DFT results

formula & space group & case & method & remark & result \\
\hline
ordered Sn0.5Ge0.5 & R-3m, no. 166 & - & r2SCAN & doubtful: it includes the strain energy of another functional's geometry & formation energy from the elements 0.1 eV atom⁻¹ \\
TiMo3Se3Te5 & P3m1 & Bi substituting for Se (site 3 of 3), 1 in 9 & MACE-MPA-0 (machine-learned potential) & doubtful: it includes the strain energy of another functional's geometry & substitution energy E_sub 1.8 eV \\